Q: What does DFT-HSE06 give for the rhombohedral MgCdSe2 (01-18) surface in R3m, rhombohedral (MgCdSe2-terminated, with MgCdSe2 beneath, from the bulk band edges)?
A: The electron affinity χ is 4.12 eV.

Task: estimate the r2SCAN+rVV10 result for the hexagonal La2Fe2I (10-13) surface in P6_3/mmc, hexagonal (LaFe-terminated, with LaFe and I beneath).
Answer: mean in-plane tensile surface stress 0.4 N/m

Task: estimate the DFT-r2SCAN result for rhombohedral CdCN2 in R-3m, rhombohedral.
Answer: C–N nearest-neighbor distance 1.23 Å and Cd–N nearest-neighbor distance 2.37 Å

Task: estimate the DFT-r2SCAN result for the fcc Sr (1 1 0) surface (Sr-terminated, with Sr beneath).
Answer: outward displacement of the outermost Sr atoms relative to the slab centre -0.08 Å

Task: estimate the DFT-r2SCAN result for the orthorhombic TaPt3 (0 1 0) surface in Pmmn, orthorhombic (terminated by a half layer of Pt, with TaPt beneath).
Answer: surface energy per unit area 2.40 J/m²

Q: What does r2SCAN with HSE06 band edges give for Mg(Lu) in orthorhombic Lu2WO6 in P2_12_12_1, orthorhombic (position 4a, x/a = 0.01, y/b = 0.1, z/c = 0.47)?
A: The no. of unpaired electrons for defect charge +1 is 0.00, the no. of unpaired electrons for defect charge 0 is 1 and the no. of unpaired electrons for defect charge -1 is 0.00.

Q: What does r2SCAN+rVV10 give for the cubic CdZn3Te4 (2 1 0) surface in P-43m, cubic (terminated by a half layer of CdZn, with Te beneath, from the bulk band edges)?
A: The E_vac − E_VBM is 5.42 eV.

Q: What does r2SCAN with HSE06 band edges give for H(i) in cubic In2Ge2O7 in Fd-3m, cubic (in the growth regime where the defect forms most readily)?
A: The ΔH_f (E_F = E_VBM + E_g/2) is -0.03 eV.

Q: What does DFT-HSE06 give for vacancy-mediated Sn diffusion on the Hf sublattice in polar orthorhombic HfO2 in Pca2_1, orthorhombic (4- charge state) (remark: The r2SCAN search in the smaller supercell gave a path whose top lies 0.5 eV above this path's highest saddle in that same cell; The r2SCAN search in 96 sites also met a path whose top is at only about 2.2 eV)?
A: The E_m along [0 0 1] is 2.48 eV and the peak energy of the highest guest-atom jump is 2.48 eV.

Task: estimate the DD-RSH-CAM result for Ga(Ca) in monoclinic Ca3Ga2N4 in C2/c, monoclinic (4e site (0, 0.1, 0.25)).
Answer: donor level (+/0) above E_v 2.52 eV, donor level (+/0) below E_c 1.01 eV, acceptor level (0/-) above E_v 2.60 eV and acceptor level (0/-) below E_c 0.93 eV

Q: What does DD-RSH-CAM give for Sn(Sb) in monoclinic IrSb2 in P2_1/c, monoclinic (4e site (0.35, 0.13, 0.62))?
A: The acceptor level (0/-) above E_v is 0.00 eV and the acceptor level (0/-) below E_c is 0.54 eV.

Task: estimate the DFT-r2SCAN result for the (11-21) surface of ErPtSn in P-62m (ending in PtSn over Er and, on the other side, ending in 2 Pt over 2 Er).
Answer: mean specific surface energy 1.14 J/m² and azimuthally averaged mean surface stress (tensile > 0) 1.7 N/m

Task: estimate the r2SCAN+rVV10 with HSE06 band edges result for F(S) in tetragonal Sr3Te2S in I4/mmm, tetragonal (remark: further charges may be stable).
Answer: no-phonon line energy for hole trapping by the defect in charge state 0 2.21 eV, structural relaxation energy after a defect of charge 0 captures a hole 0.74 eV, average phonon energy for hole capture in charge state 0 20 meV, lower bound on the HR factor for hole capture at charge 0 37.7, ΔE_b (classical, nonradiative hole capture, q = 0) 0.72 eV and vertical emission energy for radiative hole capture by the 0 state 1.47 eV

Task: estimate the r2SCAN+rVV10 with HSE06 band edges result for Al(Zn) in monoclinic AgZnInSe3 in Cm, monoclinic.
Answer: donor level (+/0) above E_v 0.94 eV and donor level (+/0) below E_c 0.01 eV

Task: estimate the DFT-r2SCAN result for the tetragonal FeCo3Ga2 (0 0 1) surface in P4/mmm, tetragonal (Co-terminated, with Fe beneath and, on the other side, Ga-terminated, with Co and Ga beneath).
Answer: mean specific surface energy 2.33 J/m² and azimuthally averaged mean surface stress (tensile > 0) 2.5 N/m

Task: estimate the r2SCAN with HSE06 band edges result for Zr(La) in monoclinic La3AgO6 in P2/m, monoclinic (chemical potentials from equilibrium with the decomposition products, lattice site 2n (0.39, 0.5, 0.23)) (remark: further charges may be stable).
Answer: ΔH_f (E_F = E_VBM + E_g/2) 0.98 eV

Task: estimate the r2SCAN+U result for the monoclinic BaMn2Si2O7 (0 0 1) surface in C2/c, monoclinic (MnO-terminated, with O beneath, from the bulk band edges).
Answer: E_vac − E_VBM 4.89 eV

Task: estimate the r2SCAN+rVV10 result for a substitutionally disordered alloy of B0.967V0.033N in P6_3/mmc, hexagonal (remark: The cell didn't keep the structure that is given, since its atoms moved up to 1.1 Å from their sites, so its values are those of a distorted form).
Answer: avg. interatomic distance for bonded B–N pairs 1.45 Å and avg. interatomic distance for bonded V–N pairs 1.86 Å

Q: What does DFT-r2SCAN give for a random alloy of Ca0.75La0.25Ni2Ge2 in I4/mmm?
A: The energy of mixing is 1.6 meV atom⁻¹, the alloy interaction parameter is 0.043 eV per shared site, the theoretical density is 6.53 g/cm3 and the departure of the cell volume from Vegard's law (positive if larger) is 0.3 %.

Task: estimate the DFT-HSE06 result for Ga(Sr) in hexagonal Sr3GaN3 in P6_3/m, hexagonal (remark: further charges may be stable).
Answer: donor level (+/0) above E_v 1.41 eV and donor level (+/0) below E_c 0.02 eV

Task: estimate the DFT-r2SCAN result for the monoclinic Y2MgZn4 (1 0 0) surface in C2/m, monoclinic (terminated by a half layer of Mg, with Zn beneath).
Answer: mean in-plane tensile surface stress 1.2 N/m

Q: What does DFT-HSE06 give for the trigonal CaMg2Bi2 (0001) surface in P-3m1, trigonal (terminated by a half layer of Ca, with Bi beneath, from the bulk band edges)?
A: The E_vac − E_VBM is 2.47 eV.

Q: What does DFT-r2SCAN give for the hexagonal Zr3NiRhPdAl3 (10-10) surface in P-6, hexagonal (Al-terminated, with ZrNiAl, Al and Rh beneath and, on the other side, Pd-terminated, with Zr beneath)?
A: The mean specific surface energy is 2.06 J/m² and the azimuthally averaged mean surface stress (tensile > 0) is 0.7 N/m.

Q: What does DFT-r2SCAN give for the orthorhombic PrPt (1 1 0) surface in Cmcm, orthorhombic (Pt-terminated, with Pr beneath)?
A: The workfunction is 3.73 eV.

Q: What does r2SCAN+rVV10 give for the (110) surface of AgTe2Se in I4mm (ending in AgTe2Se over AgTe2Se)?
A: The mean in-plane tensile surface stress is 1.3 N/m.

Q: What does r2SCAN with HSE06 band edges give for Zn(As) in trigonal CaZn2As2 in P-3m1, trigonal (in the growth regime where the defect forms most readily)?
A: The ΔH_f (E_F = E_VBM + E_g/2) is 2.09 eV.

Task: estimate the r2SCAN with HSE06 band edges result for Er(Mg) in monoclinic MgTi2O2(PO4)2 in P2_1/c, monoclinic (in the growth regime where the defect forms most readily) (remark: further charges may be stable).
Answer: ΔH_f (E_F = E_VBM + E_g/2) 0.47 eV

Task: estimate the DFT-r2SCAN result for the monoclinic Cu2CdGeSe3S (0 1 0) surface in Cm, monoclinic (CuSe-terminated, with CuSe beneath).
Answer: workfunction 5.60 eV

Q: What does DFT-HSE06 give for the tetragonal Zr2FePdBi2 (1 1 0) surface in I-42d, tetragonal (Zr2FePdBi2-terminated, with Zr2FePdBi2 beneath, from the bulk band edges)?
A: The E_vac − E_VBM is 4.17 eV.

Q: What does r2SCAN+U give for Fe(SO4)F in C2/c?
A: The heat of formation is -1.81 eV per atom.

Q: What does DFT-r2SCAN give for dilute La(Ag) in silver subfluoride (Ag2F) in P-3m1, trigonal?
A: The solution enthalpy at the solid solubility limit is 6.14 eV and the relaxation volume ΔV_rel is 27.1 Å³ per solute atom.

Task: estimate the r2SCAN+rVV10 with HSE06 band edges result for Ni on As's site in CsAsSe2 in Pbca.
Answer: PL band width W(300 K) for electron capture by the 0 state 0.31 eV